DFT results

Task: estimate the PBE result for Na4HI3 (Pm-3m).
Answer: Debye temperature from elastic constants 176.5 K

Q: What does r²SCAN give for ScIrSi3 (I4mm)?
A: The D(E) averaged from about 0.2 eV below to about 0.2 eV above E_F is 0.273 states/eV per atom, the G_VRH is 45.64 GPa, the Hill-averaged Young's modulus is 123.4 GPa, the elastic modulus C11 is 187.8 GPa, the elastic modulus C12 is 93.17 GPa and the elastic modulus C13 is 111.8 GPa.

In the lab, TiPd2 (I4/mmm) shows a = 3.24, c = 8.48 Å (MoSi2 type).
Task: estimate the PBEsol result for tetragonal TiPd2 (#139).
Answer: crystal density 9.690 g/cm^3, average nearest-neighbor distance 2.652 angstrom, unit cell dimension a 3.225 angstrom, cell length c 8.590 angstrom and mean distance d_avg of the 8 nearest atoms from the Pd site 2.706 angstrom

Task: estimate the PBEsol result for rhombohedral ordered Sc0.5Al0.5N (#160).
Answer: elastic modulus C33 332.3 GPa, elastic modulus C44 31.55 GPa, Hill-averaged Poisson ratio 0.348, longitudinal sound velocity v_l (polycrystalline) 8.473 km s⁻¹, polycrystalline transverse sound velocity 4.096 km s⁻¹ and Debye temperature from elastic constants 593.3 K